r2SCAN meta-GGA gives Y3InO (P63/mmc) a volume-normalized absorption cross section of a small nanosphere in water (400–700 nm) of 22 μm²/μm³ and a volume-normalized absorption cross section of a small nanosphere in water (700–1350 nm) of 6.9 μm²/μm³.